Relaxed structures from a DFT study of N on P's site at the In core of the 30° Shockley partial in InP (F-43m)

They can include metastable forms and reference structures, such as a clean host or a free molecule. Learned potentials proposed many of the starting structures, and made any amorphous part.

The defect in the dipole's cell (In288NP287, charge -2), relaxed in r2SCAN:
576
Lattice="22.3452 -20.4671 0.9988 21.172 20.4671 -0.9253 0 0 16.707" pbc="T T T"
P 13.004 9.796 -0.41
P 27.518 9.772 -0.253
In 15.432 10.638 -0.277
In 29.913 10.636 -0.339
P 15.464 13.202 -0.252
P 17.898 6.389 -0.229
P 25.149 6.372 -0.194
In 20.317 7.226 -0.193
In 27.556 7.215 -0.247
P 20.287 9.783 -0.207
In 22.7 10.628 -0.201
P 22.7 13.185 -0.161
In 17.889 14.047 -0.173
In 25.106 14.034 -0.196
In 25.232 3.817 -0.135
In 32.52 3.794 -0.105
P 17.96 16.605 -0.078
P 25.13 16.589 -0.11
In 20.384 17.47 -0.054
In 15.858 0.442 0.034
In 22.944 0.414 0.019
P 13.52 -0.48 0.141
In 28 -2.979 0.23
In 13.55 -3.034 0.295
P 32.967 -3.728 0.353
In 11.179 -6.566 0.488
In 32.947 -6.309 0.478
P 11.227 -4.051 0.498
P 8.741 -7.289 0.623
In 6.348 -3.007 0.744
In 35.38 -2.864 0.843
P 6.389 -0.444 0.879
In 4.055 0.469 0.998
P 42.951 -0.438 1.104
In 40.557 0.427 1.168
P 4.395 3.004 1.247
P 35.555 -0.307 1.26
In 6.853 3.833 1.308
P 6.918 6.392 1.419
P 9.971 -0.638 1.647
In 35.638 3.807 1.557
P 35.916 6.371 1.568
In 9.358 7.212 1.614
P 11.89 2.924 1.718
N 33.532 3.173 1.735
In 31.157 7.291 1.7
P 31.134 9.833 1.735
In 11.795 10.682 1.659
In 14.303 3.826 1.844
P 14.244 6.385 1.761
P 28.773 6.382 1.83
In 16.669 7.231 1.85
P 16.653 9.791 1.821
In 26.316 10.625 1.842
In 28.834 3.818 1.895
P 21.53 6.377 1.904
In 23.941 7.222 1.895
P 23.908 9.778 1.885
In 19.074 10.634 1.88
P 19.091 13.193 1.919
P 26.307 13.181 1.879
In 21.506 14.045 1.938
P 31.356 -0.367 1.96
P 19.194 2.977 1.954
P 26.436 2.969 1.96
In 21.607 3.822 1.969
P 21.564 16.604 2.032
In 23.976 17.468 2.005
P 24.176 -0.443 2.106
In 12.244 0.413 2.145
In 19.351 0.427 2.132
In 26.576 0.415 2.067
P 16.952 -0.427 2.183
P 19.503 -17.482 2.305
In 21.914 -16.619 2.254
P 21.997 -14.061 2.337
In 24.415 -13.208 2.341
In 21.99 -6.399 2.338
P 21.929 -3.842 2.26
P 29.262 -3.8 2.349
In 17.105 -2.98 2.298
In 24.343 -2.995 2.266
In 33.522 0.988 2.285
In 17.155 -13.239 2.403
P 17.182 -10.674 2.429
P 24.445 -10.647 2.371
In 19.591 -9.812 2.376
In 26.868 -9.796 2.413
P 19.578 -7.252 2.357
P 26.868 -7.232 2.38
In 14.756 -6.405 2.449
P 14.712 -3.85 2.408
In 31.684 -2.884 2.379
In 29.292 -6.366 2.453
In 9.964 -3.102 2.485
P 31.726 -10.677 2.556
In 12.377 -9.817 2.57
P 12.36 -7.268 2.612
P 34.162 -7.207 2.591
In 7.537 -6.441 2.721
In 36.591 -6.371 2.815
P 7.561 -3.89 2.782
In 7.821 0.429 2.812
P 36.643 -3.804 2.9
In 39.096 -3 3.014
P 2.966 -0.438 3.106
P 39.345 -0.45 3.233
In 0.576 0.436 3.164
In 36.951 0.38 3.333
P 8.128 2.931 3.379
P 37.001 2.964 3.55
In 32.517 3.913 3.59
In 10.59 3.726 3.748
P 10.582 6.314 3.724
In 34.774 7.278 3.664
P 32.372 6.454 3.753
In 12.999 7.218 3.831
P 13.005 9.794 3.767
In 29.931 10.651 3.838
P 30.12 2.98 3.924
In 27.565 7.234 3.915
P 27.529 9.79 3.921
In 15.428 10.65 3.896
P 15.449 13.217 3.918
P 15.53 2.973 3.971
In 17.958 3.819 4.027
In 25.232 3.823 4.043
P 17.891 6.377 3.95
P 25.159 6.379 3.98
In 20.311 7.222 3.987
P 20.289 9.781 3.97
In 22.703 10.632 3.977
P 22.716 13.192 4.015
In 17.878 14.047 4.008
In 25.126 14.049 3.983
In 30.132 0.405 4.065
P 22.828 2.972 4.066
P 17.937 16.605 4.108
P 25.19 16.611 4.065
In 20.358 17.467 4.127
P 20.588 -0.436 4.207
P 27.747 -0.442 4.185
In 15.661 0.427 4.234
In 22.982 0.42 4.187
P 23.112 -17.473 4.338
In 25.537 -16.612 4.342
In 20.723 -2.988 4.344
In 18.241 -16.632 4.374
P 25.621 -14.054 4.433
In 20.779 -13.214 4.428
P 23.21 -7.243 4.432
In 18.38 -6.395 4.448
P 18.322 -3.841 4.379
P 25.573 -3.841 4.372
In 27.993 -2.985 4.411
P 13.223 -0.436 4.368
P 18.369 -14.072 4.476
In 28.049 -13.207 4.498
P 20.806 -10.653 4.461
P 28.088 -10.642 4.513
In 16.004 -9.802 4.527
In 23.222 -9.801 4.454
P 15.979 -7.251 4.519
In 25.63 -6.397 4.457
P 32.99 -3.72 4.526
In 13.479 -2.985 4.475
P 13.603 -10.651 4.626
In 30.517 -9.788 4.623
P 30.532 -7.212 4.561
In 32.951 -6.304 4.649
In 11.116 -6.359 4.675
P 11.061 -3.769 4.693
P 8.736 -7.263 4.802
In 6.434 -3.002 4.913
In 35.447 -2.964 5.016
P 6.731 -0.442 5.005
In 4.288 0.428 5.14
In 33.595 0.732 5.104
P 42.863 -0.438 5.291
In 40.471 0.432 5.368
P 4.433 2.984 5.412
P 35.804 -0.461 5.461
In 6.876 3.817 5.463
P 6.928 6.381 5.581
In 35.95 3.906 5.7
P 35.977 6.456 5.745
P 33.55 3.175 5.821
In 9.362 7.211 5.781
In 11.792 10.681 5.834
P 11.842 2.886 5.925
P 14.231 6.363 5.943
In 31.167 7.247 5.873
P 31.142 9.801 5.902
In 14.274 3.796 6.035
In 28.877 3.829 6.002
P 28.772 6.385 5.993
In 16.658 7.221 6.025
P 16.648 9.785 5.992
In 26.316 10.616 6.02
P 31.486 -0.361 6.141
P 19.2 2.977 6.128
P 26.466 2.977 6.119
In 21.612 3.821 6.146
P 21.534 6.376 6.079
In 23.946 7.219 6.069
P 23.907 9.775 6.062
In 19.072 10.628 6.055
P 19.093 13.188 6.089
P 26.302 13.171 6.063
In 21.509 14.044 6.108
P 21.571 16.604 6.194
In 23.982 17.477 6.162
P 16.971 -0.435 6.281
P 24.166 -0.439 6.297
In 19.365 0.427 6.268
In 26.558 0.423 6.264
In 21.884 -16.618 6.421
P 21.933 -3.835 6.446
In 24.346 -2.99 6.446
P 19.462 -17.474 6.455
P 21.987 -14.059 6.511
In 24.404 -13.201 6.518
P 24.442 -10.641 6.545
P 19.587 -7.234 6.542
In 21.998 -6.39 6.518
P 14.712 -3.859 6.535
P 29.269 -3.802 6.521
In 17.103 -2.987 6.454
In 17.204 -13.183 6.581
P 17.206 -10.631 6.614
In 19.614 -9.79 6.557
In 26.867 -9.793 6.593
P 26.869 -7.23 6.556
In 14.76 -6.413 6.606
In 29.294 -6.367 6.63
In 31.693 -2.888 6.552
In 12.098 0.399 6.563
P 31.725 -10.679 6.729
In 12.376 -9.827 6.708
P 12.361 -7.279 6.702
P 34.158 -7.21 6.768
In 7.532 -6.457 6.913
In 9.928 -3.098 6.921
In 36.591 -6.394 7.012
P 7.53 -3.91 7.005
P 36.64 -3.835 7.123
In 39.08 -2.992 7.205
P 2.994 -0.426 7.192
In 7.678 0.446 7.237
In 0.597 0.437 7.277
P 39.285 -0.437 7.456
In 36.889 0.457 7.591
P 8.082 2.967 7.581
P 9.929 -0.629 7.749
P 37.087 3.009 7.778
In 34.769 7.288 7.848
In 10.558 3.745 7.94
P 10.571 6.327 7.903
P 13.003 9.795 7.943
In 32.379 3.924 7.957
P 32.36 6.471 7.971
In 12.994 7.22 8.007
In 29.926 10.616 8.008
P 15.563 2.977 8.145
P 30.019 3.006 8.128
P 17.899 6.391 8.126
In 27.567 7.209 8.098
P 20.288 9.783 8.147
P 27.525 9.766 8.098
In 15.432 10.635 8.075
P 15.463 13.198 8.1
In 30.204 0.46 8.189
P 22.838 2.97 8.241
In 17.977 3.837 8.201
In 25.251 3.816 8.21
P 25.158 6.371 8.157
In 20.319 7.227 8.163
In 22.702 10.626 8.155
P 22.7 13.184 8.194
In 17.888 14.045 8.18
In 25.107 14.032 8.16
P 25.129 16.588 8.245
P 27.806 -0.427 8.334
P 17.961 16.603 8.275
In 20.384 17.47 8.299
P 20.545 -0.429 8.39
In 15.859 0.442 8.388
In 22.951 0.416 8.371
P 23.111 -17.472 8.494
In 25.54 -16.616 8.497
P 25.583 -3.833 8.547
In 20.707 -2.981 8.52
P 13.521 -0.481 8.495
In 18.317 -16.618 8.586
P 25.622 -14.058 8.598
In 20.795 -13.205 8.612
P 20.819 -10.646 8.641
In 23.232 -9.796 8.634
P 23.219 -7.238 8.61
In 18.367 -6.386 8.627
In 25.638 -6.391 8.633
P 18.3 -3.83 8.557
In 13.55 -3.035 8.649
In 28.004 -2.973 8.58
P 18.388 -14.057 8.657
In 28.054 -13.221 8.664
P 28.088 -10.654 8.686
In 15.989 -9.79 8.707
P 15.96 -7.235 8.701
P 30.528 -7.222 8.738
P 32.974 -3.732 8.709
P 13.58 -10.624 8.805
In 30.515 -9.797 8.799
In 11.18 -6.569 8.843
In 32.947 -6.313 8.829
P 11.227 -4.053 8.852
P 8.746 -7.305 8.974
In 6.348 -3.011 9.1
In 35.411 -2.919 9.201
P 6.389 -0.446 9.233
In 4.055 0.468 9.351
P 42.948 -0.438 9.453
In 40.552 0.425 9.515
P 35.607 -0.386 9.633
P 4.388 3.004 9.599
In 6.847 3.832 9.661
P 6.915 6.391 9.771
In 35.917 3.889 9.89
P 35.97 6.44 9.921
P 9.971 -0.639 9.998
In 9.356 7.209 9.967
In 11.792 10.678 10.013
P 11.89 2.923 10.072
P 33.511 3.145 10.074
P 14.243 6.385 10.114
In 31.157 7.278 10.077
P 31.139 9.823 10.095
In 14.302 3.825 10.198
In 28.848 3.821 10.249
P 28.774 6.38 10.187
In 16.668 7.231 10.204
In 23.951 7.217 10.249
P 16.652 9.792 10.176
P 23.913 9.775 10.238
In 19.073 10.634 10.234
In 26.324 10.617 10.197
P 26.311 13.174 10.232
P 31.271 -0.447 10.323
P 19.204 2.98 10.308
P 26.448 2.969 10.313
In 21.622 3.821 10.324
P 21.537 6.377 10.257
P 19.089 13.193 10.273
In 21.505 14.045 10.291
In 26.589 0.415 10.415
P 21.562 16.604 10.386
In 23.974 17.468 10.359
P 16.955 -0.425 10.537
P 24.186 -0.439 10.457
In 12.243 0.412 10.499
In 19.355 0.429 10.484
In 21.923 -16.62 10.606
P 21.933 -3.835 10.613
In 24.346 -2.99 10.618
P 19.515 -17.482 10.657
P 21.999 -14.061 10.691
In 24.416 -13.211 10.695
P 24.443 -10.651 10.724
In 19.611 -9.792 10.73
P 19.586 -7.236 10.711
P 26.857 -7.245 10.734
In 21.998 -6.39 10.69
P 29.234 -3.834 10.702
In 17.106 -2.978 10.651
In 31.655 -2.946 10.737
In 33.506 0.676 10.703
In 17.2 -13.191 10.756
P 17.203 -10.637 10.783
In 26.864 -9.806 10.767
In 14.756 -6.404 10.803
In 29.279 -6.391 10.807
P 14.713 -3.848 10.762
In 9.964 -3.103 10.838
P 31.723 -10.68 10.909
In 12.381 -9.82 10.928
P 34.16 -7.212 10.946
P 12.361 -7.271 10.967
In 7.544 -6.454 11.075
P 7.563 -3.9 11.135
In 36.595 -6.395 11.177
In 7.822 0.428 11.166
P 36.654 -3.835 11.269
In 39.101 -3.007 11.37
P 2.964 -0.438 11.458
In 0.575 0.437 11.515
P 39.364 -0.458 11.59
In 36.974 0.376 11.7
P 8.126 2.931 11.731
P 37.086 2.958 11.941
In 34.78 7.264 12.032
In 10.588 3.726 12.101
P 10.581 6.314 12.078
P 13.004 9.793 12.122
In 32.393 3.968 12.242
P 32.356 6.497 12.172
In 12.998 7.217 12.185
In 29.94 10.635 12.205
P 15.532 2.973 12.323
P 30.047 2.959 12.332
P 17.892 6.377 12.303
P 25.166 6.375 12.338
In 20.312 7.222 12.339
In 27.573 7.225 12.282
P 20.29 9.781 12.322
P 27.534 9.782 12.28
In 15.428 10.645 12.255
In 22.704 10.631 12.328
P 15.45 13.211 12.284
In 25.127 14.047 12.334
P 22.846 2.973 12.424
In 17.96 3.819 12.378
In 25.256 3.818 12.409
P 22.716 13.191 12.367
In 17.877 14.045 12.364
P 25.19 16.61 12.417
P 27.734 -0.453 12.544
In 22.987 0.42 12.539
In 30.125 0.38 12.455
P 17.938 16.603 12.468
In 20.358 17.466 12.483
P 20.591 -0.434 12.559
In 15.661 0.426 12.587
P 23.107 -17.472 12.7
In 25.533 -16.614 12.698
P 18.323 -3.839 12.733
P 25.564 -3.846 12.726
In 20.724 -2.987 12.697
P 13.223 -0.436 12.721
In 18.304 -16.629 12.758
P 18.383 -14.066 12.832
P 25.62 -14.056 12.789
In 20.79 -13.21 12.786
P 20.81 -10.65 12.816
In 23.225 -9.801 12.809
P 23.207 -7.243 12.787
In 18.381 -6.393 12.803
In 25.627 -6.402 12.811
In 13.479 -2.985 12.829
In 27.983 -2.995 12.765
In 28.048 -13.21 12.853
P 28.087 -10.646 12.867
In 16.003 -9.8 12.883
P 15.979 -7.249 12.874
P 30.531 -7.219 12.915
P 32.988 -3.725 12.885
P 13.605 -10.659 12.983
In 30.516 -9.793 12.978
In 11.116 -6.361 13.029
In 32.951 -6.308 13.005
P 11.061 -3.771 13.047
P 8.74 -7.276 13.16
In 6.435 -3.004 13.263
In 35.454 -2.969 13.371
P 6.731 -0.443 13.358
In 4.287 0.427 13.493
In 33.598 0.666 13.507
P 42.872 -0.44 13.646
In 40.482 0.433 13.724
P 35.841 -0.473 13.833
P 4.433 2.983 13.767
In 6.876 3.817 13.817
P 6.928 6.382 13.936
In 35.94 3.878 14.055
P 35.971 6.433 14.109
In 9.362 7.211 14.136
In 11.792 10.682 14.189
P 11.841 2.886 14.277
P 33.562 3.087 14.34
P 14.231 6.363 14.295
In 31.169 7.242 14.301
P 16.649 9.783 14.349
P 31.142 9.797 14.287
In 14.273 3.796 14.387
In 28.89 3.824 14.434
P 21.533 6.375 14.431
P 28.772 6.38 14.37
In 16.658 7.22 14.378
In 23.945 7.219 14.422
P 23.906 9.775 14.414
In 19.072 10.628 14.408
In 26.314 10.617 14.373
P 19.095 13.188 14.444
P 26.301 13.171 14.415
P 31.464 -0.383 14.53
P 19.2 2.976 14.48
P 26.474 2.975 14.506
In 21.613 3.82 14.496
In 21.509 14.044 14.46
P 21.572 16.604 14.548
In 23.982 17.477 14.515
P 16.971 -0.437 14.634
In 19.366 0.425 14.62
In 26.549 0.419 14.621
P 24.158 -0.442 14.653
In 21.888 -16.619 14.795
P 21.929 -3.838 14.8
In 17.103 -2.989 14.808
In 24.343 -2.993 14.802
P 19.469 -17.476 14.857
P 21.987 -14.06 14.871
In 17.196 -13.194 14.933
In 24.404 -13.203 14.874
P 24.44 -10.644 14.901
In 19.609 -9.795 14.911
In 26.864 -9.798 14.947
P 19.583 -7.239 14.896
P 26.863 -7.236 14.911
In 21.995 -6.394 14.873
P 14.711 -3.861 14.889
P 29.255 -3.814 14.875
In 31.676 -2.904 14.908
In 12.095 0.399 14.916
P 17.202 -10.64 14.968
In 14.759 -6.415 14.961
In 29.288 -6.376 14.983
P 31.725 -10.679 15.085
In 12.375 -9.831 15.063
P 12.361 -7.282 15.056
P 34.158 -7.209 15.125
In 7.53 -6.454 15.262
In 9.927 -3.096 15.274
In 36.588 -6.385 15.373
P 7.53 -3.908 15.356
P 36.632 -3.823 15.492
P 2.997 -0.427 15.547
In 39.074 -2.99 15.561
In 0.6 0.437 15.634
In 7.679 0.447 15.589
P 39.303 -0.438 15.814
P 8.084 2.967 15.933
In 36.917 0.463 15.953
P 9.928 -0.628 16.106
P 37.012 3.013 16.184
In 34.753 7.279 16.209
In 10.56 3.746 16.293
P 10.572 6.328 16.257
P 32.38 6.372 16.367
In 12.995 7.221 16.36
P 15.561 2.976 16.497
P 30.09 2.993 16.543
In 30.175 0.441 16.569
P 22.825 2.968 16.597
In 17.974 3.836 16.552
P 20.54 -0.433 16.744
P 27.785 -0.436 16.695
P 23.119 -17.474 16.86
In 25.546 -16.615 16.855
P 18.297 -3.835 16.912
P 25.58 -3.838 16.902
In 20.704 -2.986 16.875
In 18.259 -16.622 16.968
P 18.374 -14.065 17.014
P 25.624 -14.057 16.954
In 20.784 -13.211 16.968
In 28.056 -13.22 17.02
P 20.811 -10.652 16.995
P 28.089 -10.652 17.041
In 23.226 -9.8 16.989
P 23.215 -7.242 16.964
In 18.363 -6.393 16.982
In 25.634 -6.394 16.988
In 15.985 -9.802 17.062
P 15.956 -7.245 17.056
P 30.528 -7.218 17.092
P 13.574 -10.634 17.159
In 30.515 -9.793 17.155
